DFT results

We ran r2SCAN meta-GGA on TiN2 (P-6m2) and found that its bulk modulus B is 247 GPa. When HfSc₂N₃ (P-3m1) is calculated with r2SCAN meta-GGA, the reflectance difference between polarizations at 633 nm is 4 points, the mean imaginary relative permittivity ε″ due to interband transitions in the 800–2500 nm range is 5.3, the volume-normalized absorption cross-section of a small spherical particle in water, averaged over λ = 700–1350 nm is 22.8 μm² per μm³ and the volume-normalized absorption cross-section of a small spherical particle in water, averaged over λ = 400–700 nm is 20.1 μm² per μm³. When GaHgDy (P6₃mc) is calculated with DFT (PBEsol), the bulk modulus B is 84 GPa. When PbCaSr₂Se₄ (P4/mmm) is calculated with r2SCAN+rVV10, the bulk modulus B is 50 GPa. We ran r2SCAN meta-GGA on ScCdCuTl₂Te₄ (R3m) and found that its theoretical E_gap is 0.48 eV. We ran r2SCAN meta-GGA on ScAsO₄(111) (Cmmm) and found that its surface energy per unit area is 0.34 J/m². When Mo₃O₃N (P6₃/m) is calculated with r2SCAN meta-GGA, the heat of formation is -1.36 eV per atom. When CdAsP(121) (I2₁2₁2₁) is calculated with r2SCAN+rVV10, the surface energy per unit area is 0.71 J/m².